formula & symmetry & system & theory & remark & result \\
\hline
a-HfO2 on a-Al2O3 & - & Hf atom (bonded to 7 O at 2.05 to 2.37 Å; 2.9 Å from the defect's centre; 3.1 Å into the amorphous HfO2 from the interface) at an O vacancy (charge +1; spin moment 1 μB; 1.7 Å into the amorphous HfO2 from the interface) in a stack & PBEsol ΔSCF on HSE06 geometries & atoms' shifts narrowly missed their lab check; one small model of the interface; the mean of any spin-split line; includes a wider rearrangement of the stack; the carrier is trapped on other atoms nearby; includes a move of the unpaired electrons, which photoemission may not show; the frozen core made Hf's shifts 21% too large in test molecules & Hf 4f binding energy shift relative to the average inside the defect-free amorphous HfO2 0.19 eV \\
Si-N cleavage reaction in silicon nitride wet etching by aqueous OH⁻ (model cluster Si(NHSiH3)(NH2)2-NHSiH3) & - & 3 additional explicit H₂O, etchant at 1 mol L⁻¹, associative reaction path & ωB97M-V/SMD//B3LYP-D4 & this method missed its lab check & electronic energy of the reactant complex relative to the isolated reactants -38.4 kJ/mol; relative electronic energy of TS1 (Si–O bond forming, separated reactants = 0) -12.6 kJ/mol; ΔEel (separated reactants → INT1 adduct) -52.0 kJ/mol; TS2 electronic energy (H transfer, vs. free reactants) -14.0 kJ/mol; Eel(INT2, adduct) − Eel(separated reactants) -29.3 kJ/mol; relative electronic energy of TS3 (Si-N scission, separated reactants set to zero) -26.9 kJ/mol \\
a-HfO2 with an OH site density of 6.7 sites/nm² & - & CF3C2H4SH adsorbed, 1.19 nm² surface unit cell & transition-state theory on HSE06-D3(BJ)//r2SCAN+rVV10 & not checked against measurements; one patch of a glass that a learned potential made & Arrhenius activation energy of molecular desorption at 250 °C 1.03 eV; log10 of the rate coefficient for molecular desorption in s⁻¹ at 150 °C 6.4; log10 of the rate coefficient for molecular desorption in s⁻¹ at 250 °C 8.8; log10 of the rate coefficient for molecular desorption in s⁻¹ at 350 °C 10.3; log10 of the rate coefficient for molecular desorption in s⁻¹ at 450 °C 11.5 \\
pristine (010) facet of Pnma NiSi (smallest lattice constant b) & - & Ge atom (in Cl2Ge; bonded to 2 Cl, and to Ni of the surface) of reacted GeCl4 (split into Cl3Ge (on Ni and Si) and Cl (on Si)), adsorption density 0.89 nm⁻² & PBEsol ΔSCF on r2SCAN+rVV10 geometries & its lab check passed, but had no case like this; the thin slab distorts; the surface is metastable, as it has a lower form; a 3p hole stands in for the 3d one; other products may be lower & BE(Ge 3d5/2) relative to the Fermi edge with single-line experimental calibration 30.42 eV \\
reduced-density amorphous InGaZnO4 (ρ = 5.24 g cm⁻³) & - & O atom (neighbours Ga at 1.89 Å (which has 4 O), Zn at 1.94 Å (4 O), In at 2.17 Å (5 O), Zn at 2.21 Å (4 O)), pristine, quenched model 1, 1 eV broadening, energies calibrated against the measured ZnO peak & r2SCAN with half a core hole & such values missed their lab check; a learned potential made the glass & O K-edge absorption onset at a cross section of 0.25 Mb 532.47 eV; centre of gravity of the oxygen K-edge X-ray absorption spectrum over 528–548 eV 538.48 eV; energy of the absorption maximum in the single-peaked O K-edge spectrum 536.8 eV \\
elementary step *Al(CH3)3 + *RuCl4 → *Al(CH3)3Cl + *RuCl3 on the Ru(0001) surface & - & - & optB88-vdW//rev-vdW-DF2 & the same calculation in rev-vdW-DF2 missed its lab check; only an estimate, as no saddle converged & ETS − EIS, with the reactants adsorbed separately as the initial state 0.21 eV \\
bare Cu(111) & - & reaction EtSH → SH* + C2H5* (EtSH = ethanethiol), 0.88 nm² cell, gas at 10 Pa & transition-state theory on r2SCAN+rVV10 & this method missed its lab check on sticking probabilities; the product can fall back, so it assumes a further step that takes 1 s; with estimated vibrations & log10 of the net rate per site in s⁻¹ at 150 °C, ignoring competing reactions 0.1; log10 of the net rate per site in s⁻¹ at 250 °C, ignoring competing reactions -2.0; log10 of the net rate per site in s⁻¹ at 350 °C, ignoring competing reactions -3.7; log10 of the net rate per site in s⁻¹ at 450 °C, ignoring competing reactions -4.9 \\
alpha-Al2O3 & - & ruthenium-on-aluminum substitution, q = -1, without phonon-carrier scattering, orientational average & PBEsol (partly with r2SCAN force constants) + T-matrix and Boltzmann transport & the same calculation in r2SCAN missed its lab check on dopants that give free carriers; the defect's scattering is probably a little low & phononic thermal conductivity at room temperature with 1 × 10¹⁷ defects per cubic centimeter 36.4 W/m·K; phonon heat conductivity for 1 × 10¹⁸ defects per cubic centimetre at room temperature 36.3 W/m·K; phonon contribution to the thermal conductivity at room temperature with 1 × 10¹⁹ defects per cm³ 34.9 W/m·K; κ_latt(300 K) at a defect concentration of 1×10²⁰ cm⁻³ 27.4 W/m·K; lattice part of the thermal conductivity at room temperature with 1 × 10²¹ defects per cm³ 13.8 W/m·K \\
La-doped monoclinic ZrO2 (P21/c) with 6.25% of cation sites doped, charge-compensating O vacancies on 1.56% of O sites and uncompensated O vacancies on a further 1.56% & - & cell and ions relaxed to zero stress, single Zr30La2O62 SQS cell & HSE06 on r2SCAN+rVV10 geometries & not checked against measurements & total energy relative to the ferroelectric orthorhombic phase (Pca21) -34.4 meV per formula unit \\
amorphous 1:3:2 indium-gallium-zinc oxide & - & O atom (bonded to 1 In and 2 Ga at 1.84 to 2.11 Å), defect-free quenched configuration #1 & LAK on r2SCAN geometries & such values missed their lab check; a learned potential made the glass & ¹⁷O C_Q 4.90 MHz \\
SiO2 (amorphous, 4.1 surface OH per nm²) & - & N atom (in a molecule with no bond to the surface; bonded to C and N; accepting an H bond from O) of intact adsorbed 1,2,4-triazole, adsorption density 0.69 nm⁻² & PBEsol ΔSCF on r2SCAN+rVV10 geometries & not checked against measurements; one small patch, and a learned potential made the glass; the surface is metastable, as it has a lower form & core-level N 1s binding-energy shift (relative to N bonded to C and N in gaseous triazole) 0.16 eV \\
cubic Sc2O3 & Ia-3, No. 206 & complex of a magnesium-on-scandium substitution and a nitrogen-on-oxygen substitution, charge state +2, C1 symmetry & RPBE at r2SCAN's lattice & - & N-O bond distance at the defect site 1.277 Å; average Mg–O bond length over 4 bonds to the defect Mg 2.015 Å \\
Rh(CO)2* → Rh(CO)* + CO* on Rh(111) & - & - & r2SCAN+rVV10//rev-vdW-DF2 & the same calculation in rev-vdW-DF2 missed its lab check; the slab's lower magnetic state isn't used & ETS − EIS, with the adsorbed reactant as initial state 0.35 eV \\
amorphous 2:1:2 indium-gallium-zinc oxide & - & Ga atom (bonded to 4 O; to 5 O without the defect; 3.04 Å from the defect) at interstitial H (charge -1; as H on metal; nearest metals Ga at 1.7 Å, In at 1.9 Å, In at 3.0 Å, Ga at 3.0 Å and In at 3.2 Å) & HSE06 on r2SCAN geometries & such values missed their lab check; a learned potential made the glass; usually not the lowest form at this charge & ⁷¹Ga C_Q 32.8 MHz \\
AlIr & Pm-3m, No. 221 & freestanding [111]-oriented nanowire, 0.57 nm in diameter,, modeled as a periodic Al5Ir5 cell of 10 atoms & r²SCAN & not checked against measurements & excess energy with respect to bulk at 0 K 1.629 eV atom⁻¹; excess energy per unit nominal surface area at 0 K 2.79 J m-2 \\
SiH2F2* → SiHF2* + H* on Mo(111) & - & - & rev-vdW-DF2 & this method missed its lab check; it probably has a faster way to split & ETS − EIS, with the adsorbed reactant as initial state 0.07 eV; ETS relative to the gas-phase reactant -1.38 eV \\